Simulation summary

Formula & System & Method & Remark & Ionisation energy (polarization's positive face) [eV] & Ionisation energy (polarization's negative face) [eV] & Electron affinity (polarization's positive face) [eV] & Electron affinity (polarization's negative face) [eV] & Calculated band gap (counting any surface states) [eV] \\
\hline
free-standing HfO₂ slab (parent phase: polar orthorhombic Pca21, orientation: (011), cation layers: 8) & polar axis c, with 2 H2O taken up on each face per 37 Å² cell & one-shot HSE06 on r2SCAN+rVV10 orbitals and geometries & not checked against measurements; sensitive to the arrangement of H; the k-mesh can miss a band edge & 4.64 & 7.08 & 0.78 & 3.22 & 3.87 \\